Computed values

formula & symmetry & case & method & remark & result \\
\hline
PaSO & F-43m & (110) surface, 6.3 Å film & GGA-PBEsol & - & near-Fermi-level density of states (DOS, window half-width ≈ 0.2 eV) 2.524 states/eV per atom \\
intermetallic IrCo2Ni & Pmmm, orthorhombic & (110)-oriented surface, thickness t = 4.2 Å & revPBE & not the ground state & near-Fermi-level density of states (DOS, window half-width ≈ 0.2 eV) 1.448 states/eV per atom; DOS spin polarization near EF -50.16 %; largest on-site spin moment 1.860 μB \\
Zr3CN2 & P-3m1, trigonal & - & optB88-vdW & - & near-Fermi-level density of states (DOS, window half-width ≈ 0.2 eV) 0.305 states/eV per atom \\
barium phosphide Ba2P & R-3m, rhombohedral & - & WC & - & near-Fermi-level density of states (DOS, window half-width ≈ 0.2 eV) 0.537 states/eV per atom; average vF 3.549 10⁵ m/s \\
ordered WGe0.5Si1.5 & Cmmm, orthorhombic & (010)-oriented surface, thickness t = 11.9 Å & GGA-PBE & - & near-Fermi-level density of states (DOS, window half-width ≈ 0.2 eV) 0.460 states/eV per atom \\
TiTa & Cmmm & (100) surface, 8.1 Å film & GGA-PBE & - & near-Fermi-level density of states (DOS, window half-width ≈ 0.2 eV) 1.383 states/eV per atom \\
rock-salt zirconium monocarbide & - & (110)-oriented surface, thickness t = 6.6 Å & LDA & - & near-Fermi-level density of states (DOS, window half-width ≈ 0.2 eV) 0.267 states/eV per atom \\
HfSTe & P3m1, trigonal & - & LDA (VWN) & - & near-Fermi-level density of states (DOS, window half-width ≈ 0.2 eV) 0.243 states/eV per atom; average vF 4.012 10⁵ m/s \\
Cd & I4/mmm & (001) surface, 13.1 Å film & r2SCAN+rVV10 & - & near-Fermi-level density of states (DOS, window half-width ≈ 0.2 eV) 0.430 states/eV per atom \\
intermetallic Ti2Cd & I4/mmm, tetragonal & - & GGA-PBE & - & near-Fermi-level density of states (DOS, window half-width ≈ 0.2 eV) 0.668 states/eV per atom; average vF 2.676 10⁵ m/s \\
Mo2As2O & R-3m & (0001) surface, 12.6 Å film & r²SCAN & - & near-Fermi-level density of states (DOS, window half-width ≈ 0.2 eV) 0.838 states/eV per atom \\
intermetallic Ni3Ga2Sn2 & C2/m, monoclinic & (001)-oriented surface, thickness t = 14.7 Å & optB86b-vdW & - & near-Fermi-level density of states (DOS, window half-width ≈ 0.2 eV) 0.400 states/eV per atom \\